tetragonal (P42/nmc) ZrO2 with Sr on 3.12% of the cation sites and compensating vacancies on 1.56% of the O sites (clamped to the polar phase's (111) plane at -2% biaxial strain, in its own lowest orientation, one quasi-random Zr31SrO63 cell) was studied in HSE06 on r2SCAN+rVV10 geometries (remark: the same calculation in r2SCAN+rVV10 missed its lab check), where its relative energy with respect to the ferroelectric Pca2_1 film equals -4.7 meV per formula unit.
polar orthorhombic (Pca21) ZrO2 with Ce on 6.25% of the cation sites (clamped to the polar phase's (111) plane at -2% biaxial strain, in its own lowest orientation, one quasi-random Zr30Ce2O64 cell) was studied in GGA-PBEsol (remark: not checked against measurements), where its relative energy with respect to the ferroelectric Pca2_1 film equals -0.3 meV per formula unit.
Ge-doped m-ZrO$_{2}$ (P21/c), 6.25 cat% Ge (epitaxial constraint: polar phase (111), biaxial strain -2%, orientation of lowest energy for this phase, 1 SQS, Zr$_{30}$Ge$_{2}$O$_{64}$) was studied in r²SCAN (remark: not checked against measurements; the monoclinic phase is strongly distorted), where its relative energy with respect to the ferroelectric Pca2_1 film equals -36.0 meV per formula unit.
Within r²SCAN, tetragonal (P42/nmc) HfO2 with Ti on 6.25% of the cation sites (clamped to the polar phase's (001) plane at -1% biaxial strain, in its own lowest orientation, one quasi-random Hf30Ti2O64 cell) (remark: the same calculation in r2SCAN+rVV10 missed its lab check; the tetragonal cell is distorted, and is tetragonal only on average) is found to have a relative energy with respect to the ferroelectric Pca2_1 film of 56.8 meV per formula unit.
Within LDA, monoclinic (P21/c) ZrO2 with Ca on 3.12% of the cation sites and compensating vacancies on 1.56% of the O sites (clamped to the polar phase's (111) plane at +2% biaxial strain, in its own lowest orientation, one quasi-random Zr31CaO63 cell) (remark: not checked against measurements) is found to have a relative energy with respect to the ferroelectric Pca2_1 film of -9.4 meV per formula unit.
Within r²SCAN, polar o-HfO$_{2}$ with 3.12% of the cations replaced by Ba and 1.56% of the O sites left vacant as compensation (epitaxial constraint: polar phase (111), biaxial strain 0%, orientation of lowest energy for this phase, 1 SQS, Hf$_{31}$BaO$_{63}$) (remark: not checked against measurements) is found to have a relative energy with respect to the ferroelectric Pca2_1 film of 0.0 meV per formula unit.
La-doped antipolar orthorhombic Pbca Hf$_{0.5}$Zr$_{0.5}$O$_{2}$ with 6.25% La on the cation sites and 1.56% charge-compensating O vacancies on the O sites (epitaxial constraint: polar phase (001), biaxial strain 0%, orientation of lowest energy for this phase, 1 SQS, Hf$_{15}$Zr$_{15}$La$_{2}$O$_{63}$) was studied in HSE06 on r2SCAN+rVV10 geometries (remark: not checked against measurements), where its relative energy with respect to the ferroelectric Pca2_1 film equals -3.0 meV per formula unit.
Within r²SCAN, Si-doped m-HfO$_{2}$ (P21/c), 6.25 cat% Si (epitaxial constraint: polar phase (111), biaxial strain +1%, orientation of lowest energy for this phase, 1 SQS, Hf$_{30}$Si$_{2}$O$_{64}$) (remark: not checked against measurements; the monoclinic phase is strongly distorted) is found to have a relative energy with respect to the ferroelectric Pca2_1 film of -4.9 meV per formula unit.
Within HSE06 on r2SCAN+rVV10 geometries, antipolar orthorhombic (Pbca) HfO2 with Ca on 3.12% of the cation sites and compensating vacancies on 1.56% of the O sites (clamped to the polar phase's (001) plane at +3% biaxial strain, in its own lowest orientation, one quasi-random Hf31CaO63 cell) (remark: not checked against measurements) is found to have a relative energy with respect to the ferroelectric Pca2_1 film of -22.4 meV per formula unit.
Hf$_{0.5}$Zr$_{0.5}$O$_{2}$ in the monoclinic P21/c phase (epitaxial constraint: polar phase (001), biaxial strain +2%, orientation of lowest energy for this phase, 1 SQS, Hf$_{16}$Zr$_{16}$O$_{64}$) was studied in LDA (remark: not checked against measurements), where its relative energy with respect to the ferroelectric Pca2_1 film equals -76.8 meV per formula unit.
Al-doped antipolar orthorhombic Pbca Hf$_{0.5}$Zr$_{0.5}$O$_{2}$ with 6.25% Al on the cation sites and 1.56% charge-compensating O vacancies on the O sites (epitaxial constraint: polar phase (001), biaxial strain -3%, orientation of lowest energy for this phase, 1 SQS, Hf$_{15}$Zr$_{15}$Al$_{2}$O$_{63}$) was studied in r²SCAN (remark: not checked against measurements), where its relative energy with respect to the ferroelectric Pca2_1 film equals -59.5 meV per formula unit.
polar o-ZrO$_{2}$ with 3.12% of the cations replaced by Mg and 1.56% of the O sites left vacant as compensation (epitaxial constraint: polar phase (111), biaxial strain +2%, orientation of lowest energy for this phase, 1 SQS, Zr$_{31}$MgO$_{63}$) was studied in LDA (remark: not checked against measurements), where its relative energy with respect to the ferroelectric Pca2_1 film equals 0.0 meV per formula unit.